Computed values

Calculations on monoclinic (P21/c) Hf0.5Zr0.5O2 with Ti on 6.25% of the cation sites (clamped to the polar phase's (111) plane at -2% biaxial strain, in its own lowest orientation, one quasi-random Hf15Zr15Ti2O64 cell) with DFT (LDA) (remark: not checked against measurements; the monoclinic phase is strongly distorted) yield a pseudocubic lattice parameter, shortest axis of 4.982 angstrom, a length of the middle pseudocubic axis of 5.094 angstrom and a longest pseudocubic lattice constant of 5.285 angstrom.

With r2SCAN+rVV10, we obtain for the antipolar o-phase of ZrO2 with space group P 2_1/b 2_1/c 2_1/a (Pbca) (on a (001) polar-phase template at 0% epitaxial strain, each phase in its own minimum-energy orientation) (remark: not checked against measurements) a pseudocubic lattice parameter, shortest axis of 5.036 angstrom, a length of the middle pseudocubic axis of 5.061 angstrom and a longest pseudocubic lattice constant of 5.271 angstrom.

Calculations on Al-doped antipolar orthorhombic Pbca Hf0.5Zr0.5O2 with 6.25% Al on the cation sites and 1.56% charge-compensating O vacancies on the O sites (Hf15Zr15Al2O63 SQS supercell, one configuration, matched to the polar phase's (001) plane at +2% biaxial strain, own lowest-energy orientation) with DFT-PBEsol (remark: not checked against measurements) yield a pseudocubic lattice parameter, shortest axis of 4.913 angstrom, a length of the middle pseudocubic axis of 5.115 angstrom and a longest pseudocubic lattice constant of 5.335 angstrom.

Calculations on antipolar orthorhombic (Pbca) HfO2 with Ba on 3.12% of the cation sites and compensating vacancies on 1.56% of the O sites (clamped to the polar phase's (001) plane at -3% biaxial strain, in its own lowest orientation, one quasi-random Hf31BaO63 cell) with DFT-PBEsol (remark: not checked against measurements) yield a pseudocubic lattice parameter, shortest axis of 4.870 angstrom, a length of the middle pseudocubic axis of 5.091 angstrom and a longest pseudocubic lattice constant of 5.288 angstrom.

Calculations on Ce:Hf0.5Zr0.5O2 in the antipolar Pbca phase, 6.25 cation% Ce (Hf15Zr15Ce2O64 SQS supercell, one configuration, matched to the polar phase's (001) plane at -2% biaxial strain, own lowest-energy orientation) with DFT (LDA) (remark: not checked against measurements) yield a pseudocubic lattice parameter, shortest axis of 4.924 angstrom, a length of the middle pseudocubic axis of 5.111 angstrom and a longest pseudocubic lattice constant of 5.219 angstrom.

With DFT-PBEsol, we obtain for antipolar orthorhombic (Pbca) Hf0.5Zr0.5O2 with Ca on 3.12% of the cation sites and compensating vacancies on 1.56% of the O sites (clamped to the polar phase's (111) plane at -1% biaxial strain, in its own lowest orientation, one quasi-random Zr16Hf15CaO63 cell) (remark: not checked against measurements) a pseudocubic lattice parameter, shortest axis of 5.003 angstrom, a length of the middle pseudocubic axis of 5.064 angstrom and a longest pseudocubic lattice constant of 5.224 angstrom.

With DFT-r2SCAN, we obtain for polar orthorhombic (Pca21) HfO2 with Sr on 3.12% of the cation sites and compensating vacancies on 1.56% of the O sites (clamped to the polar phase's (001) plane at +3% biaxial strain, in its own lowest orientation, one quasi-random Hf31SrO63 cell) (remark: not checked against measurements) a pseudocubic lattice parameter, shortest axis of 4.971 angstrom, a length of the middle pseudocubic axis of 5.186 angstrom and a longest pseudocubic lattice constant of 5.417 angstrom.

With DFT-PBEsol, we obtain for tetragonal (P42/nmc) ZrO2 with Al on 6.25% of the cation sites and compensating vacancies on 1.56% of the O sites (clamped to the polar phase's (001) plane at -3% biaxial strain, in its own lowest orientation, one quasi-random Zr30Al2O63 cell) (remark: not checked against measurements) a pseudocubic lattice parameter, shortest axis of 4.882 angstrom, a length of the middle pseudocubic axis of 5.083 angstrom and a longest pseudocubic lattice constant of 5.226 angstrom.

Calculations on Sr-doped, O-deficient tetragonal HfO2 (P42/nmc) with Sr on 9.38% of cation sites and compensating vacancies on 4.69% of O sites (0 GPa, Hf29Sr3O61 quasirandom supercell, single configuration) with DFT-HSE06 (remark: not checked against measurements; the tetragonal cell is distorted, and is tetragonal only on average) yield a pseudocubic lattice parameter, shortest axis of 5.120 angstrom, a length of the middle pseudocubic axis of 5.132 angstrom and a longest pseudocubic lattice constant of 5.170 angstrom.

Calculations on P42/nmc-phase ZrO2 with 6.25% O-site vacancies left uncompensated (σ = 0, Zr32O60 supercell) with DFT-HSE06 (remark: not checked against measurements) yield a pseudocubic lattice parameter, shortest axis of 5.062 angstrom, a length of the middle pseudocubic axis of 5.062 angstrom and a longest pseudocubic lattice constant of 5.174 angstrom.

Calculations on monoclinic (P21/c) HfO2 with La on 6.25% of the cation sites and compensating vacancies on 1.56% of the O sites (stress-free, one quasi-random Hf30La2O63 cell) with DFT-r2SCAN (remark: not checked against measurements) yield a pseudocubic lattice parameter, shortest axis of 5.138 angstrom, a length of the middle pseudocubic axis of 5.225 angstrom and a longest pseudocubic lattice constant of 5.310 angstrom.

With DFT (LDA), we obtain for monoclinic (P21/c) ZrO2 with Sr on 3.12% of the cation sites and compensating vacancies on 1.56% of the O sites (clamped to the polar phase's (001) plane at -3% biaxial strain, in its own lowest orientation, one quasi-random Zr31SrO63 cell) (remark: not checked against measurements) a pseudocubic lattice parameter, shortest axis of 4.871 angstrom, a length of the middle pseudocubic axis of 5.066 angstrom and a longest pseudocubic lattice constant of 5.372 angstrom.

With DFT (LDA), we obtain for monoclinic (P21/c) Hf0.5Zr0.5O2 with Ce on 12.5% of the cation sites (clamped to the polar phase's (001) plane at -2% biaxial strain, in its own lowest orientation, one quasi-random Hf14Zr14Ce4O64 cell) (remark: not checked against measurements; the monoclinic phase is strongly distorted) a pseudocubic lattice parameter, shortest axis of 4.949 angstrom, a length of the middle pseudocubic axis of 5.125 angstrom and a longest pseudocubic lattice constant of 5.390 angstrom.

Calculations on HfO2:Al (Pca2₁, 6.25% cation-site substitution, 1.56% of O sites vacant for charge balance) (Hf30Al2O63 SQS supercell, one configuration, matched to the polar phase's (111) plane at +3% biaxial strain, own lowest-energy orientation) with DFT-r2SCAN (remark: not checked against measurements; the best-oriented polar phase is strongly distorted) yield a pseudocubic lattice parameter, shortest axis of 5.079 angstrom, a length of the middle pseudocubic axis of 5.124 angstrom and a longest pseudocubic lattice constant of 5.239 angstrom.

Calculations on La,Y-codoped m-ZrO2 (P21/c), 3.12% La and 3.12% Y per cation site, compensating V_O on 1.56% of O sites (0 GPa, Zr30LaYO63 quasirandom supercell, single configuration) with r2SCAN+rVV10 (remark: not checked against measurements) yield a pseudocubic lattice parameter, shortest axis of 5.148 angstrom, a length of the middle pseudocubic axis of 5.255 angstrom and a longest pseudocubic lattice constant of 5.307 angstrom.

Calculations on tetragonal (P42/nmc) ZrO2 with Ba on 3.12% of the cation sites and compensating vacancies on 1.56% of the O sites (clamped to the polar phase's (001) plane at 0% biaxial strain, in its own lowest orientation, one quasi-random Zr31BaO63 cell) with r2SCAN+rVV10 (remark: not checked against measurements) yield a pseudocubic lattice parameter, shortest axis of 5.062 angstrom, a length of the middle pseudocubic axis of 5.109 angstrom and a longest pseudocubic lattice constant of 5.291 angstrom.

Calculations on strontium and molybdenum co-doped ZrO2, monoclinic P21/c polymorph, 3.12% and 3.12% of cation sites respectively (0 GPa, Zr30SrMoO64 quasirandom supercell, single configuration) with r2SCAN+rVV10 (remark: not checked against measurements) yield a pseudocubic lattice parameter, shortest axis of 5.136 angstrom, a length of the middle pseudocubic axis of 5.245 angstrom and a longest pseudocubic lattice constant of 5.280 angstrom.

With DFT-r2SCAN, we obtain for (Gd, Ta)-codoped t-ZrO2 (P42/nmc) with dopants on 3.12% and 3.12% of cation sites, respectively (0 GPa, Zr30GdTaO64 quasirandom supercell, single configuration) (remark: not checked against measurements) a pseudocubic lattice parameter, shortest axis of 5.098 angstrom, a length of the middle pseudocubic axis of 5.102 angstrom and a longest pseudocubic lattice constant of 5.237 angstrom.

With DFT-r2SCAN, we obtain for tetragonal (P42/nmc) HfO2 with Te on 6.25% of the cation sites (stress-free, one quasi-random Hf30Te2O64 cell) (remark: not checked against measurements; the tetragonal cell is distorted, and is tetragonal only on average) a pseudocubic lattice parameter, shortest axis of 5.092 angstrom, a length of the middle pseudocubic axis of 5.100 angstrom and a longest pseudocubic lattice constant of 5.221 angstrom.

Calculations on m-phase HfO2 with P21/c symmetry (on a (011) polar-phase template at -1% epitaxial strain, each phase in its own minimum-energy orientation) with DFT (LDA) (remark: not checked against measurements) yield a pseudocubic lattice parameter, shortest axis of 5.057 angstrom, a length of the middle pseudocubic axis of 5.131 angstrom and a longest pseudocubic lattice constant of 5.323 angstrom.

Calculations on La,Ga-codoped m-Hf0.5Zr0.5O2 (P21/c), 6.25% La and 6.25% Ga per cation site, compensating V_O on 3.12% of O sites (0 GPa, Hf14Zr14La2Ga2O62 quasirandom supercell, single configuration) with r2SCAN+rVV10 (remark: not checked against measurements) yield a pseudocubic lattice parameter, shortest axis of 5.122 angstrom, a length of the middle pseudocubic axis of 5.200 angstrom and a longest pseudocubic lattice constant of 5.287 angstrom.

Calculations on Ge-substituted Pca2₁ Hf0.5Zr0.5O2, 6.25% of cation sites (Hf15Zr15Ge2O64 SQS supercell, one configuration, matched to the polar phase's (001) plane at -2% biaxial strain, own lowest-energy orientation) with DFT (LDA) (remark: not checked against measurements) yield a pseudocubic lattice parameter, shortest axis of 4.877 angstrom, a length of the middle pseudocubic axis of 5.110 angstrom and a longest pseudocubic lattice constant of 5.222 angstrom.

Calculations on the tetragonal polymorph of ZrO2 (P42/nmc) with silicon replacing 6.25% of the host cations (Zr30Si2O64 SQS supercell, one configuration, matched to the polar phase's (111) plane at -3% biaxial strain, own lowest-energy orientation) with DFT-PBEsol (remark: not checked against measurements; the tetragonal cell is distorted, and is tetragonal only on average) yield a pseudocubic lattice parameter, shortest axis of 5.039 angstrom, a length of the middle pseudocubic axis of 5.045 angstrom and a longest pseudocubic lattice constant of 5.231 angstrom.

Calculations on Hf0.5Zr0.5O2:Al,Si (antipolar Pbca, Al = 12.5% of cations, Si = 6.25% of cations, compensating V_O = 3.12% of O sites) (0 GPa, Hf13Zr13Al4Si2O62 quasirandom supercell, single configuration) with DFT-PBEsol (remark: not checked against measurements) yield a pseudocubic lattice parameter, shortest axis of 4.950 angstrom, a length of the middle pseudocubic axis of 5.052 angstrom and a longest pseudocubic lattice constant of 5.152 angstrom.